First-principles data

LDA gives an In_Ga⁰ center (site 2 of 4) in InGa4AlN6 [P3m1] (36-atom cell, from the pure elements) (remark: doubtful: it includes the strain energy of another functional's geometry) a defect formation enthalpy ΔH_f of 1.1 eV.

PET-OMat-S (machine-learned potential) gives a V_Ga⁰ center in MAX-phase Mo2GaC (32-atom cell, from the pure elements) a defect formation enthalpy ΔH_f of 2.1 eV.

MACE-MPA-0 (machine-learned potential) gives a N_i⁰ center in RhIr3O8 [P2/m] (24-atom cell, from the pure elements) a defect formation enthalpy ΔH_f of 3.8 eV.

PBE predicts that a neutral Cd-on-Mg antisite in MgCdSe2 [I-42d] (32-atom cell, from the pure elements) (remark: doubtful: it includes the strain energy of another functional's geometry) has a defect formation enthalpy ΔH_f of 1.3 eV.

SevenNet-l3i5+D3(BJ) (machine-learned potential) gives a V_O⁰ center (site 2 of 3) in BST50 [Imm2] (30-atom cell, from the pure elements) (remark: doubtful) a defect formation enthalpy ΔH_f of 5.4 eV.

PBE gives a V_W⁰ center in NbW2Mo [C2/m] (32-atom cell, from the pure elements) (remark: doubtful) a defect formation enthalpy ΔH_f of 3.9 eV.

rev-vdW-DF2 predicts that a Te_Bi⁰ center (site 2 of 2) in SnBi4Te7 [P-3m1] (36-atom cell, from the pure elements) has a defect formation enthalpy ΔH_f of 1.3 eV.

r2SCAN predicts that a C_Si⁰ center (site 1 of 2) in Ge3Si2C [P3m1] (24-atom cell, from the pure elements) has a defect formation enthalpy ΔH_f of 1.2 eV.

PBEsol gives a V_O⁰ center (site 3 of 4) in Bi2Al4O9 [Pbam] (30-atom cell, from the pure elements) (remark: doubtful: it includes the strain energy of another functional's geometry) a defect formation enthalpy ΔH_f of 4.9 eV.

PBE gives a Zn_Sn⁰ center in ZnSnPAs [R3m] (28-atom cell, from the pure elements) a defect formation enthalpy ΔH_f of 0.1 eV.

revPBE gives a V_Cr⁰ center in CrMoN2 [P63/mmc] (32-atom cell, from the pure elements) (remark: doubtful: it includes the strain energy of another functional's geometry) a defect formation enthalpy ΔH_f of -0.4 eV.

PBE gives a V_Hg⁰ center in ordered HgS0.5Te0.5 [P-4m2] (under -0.5% of biaxial strain in the (001) plane, 32-atom cell, from the pure elements) a defect formation enthalpy ΔH_f of 1.5 eV.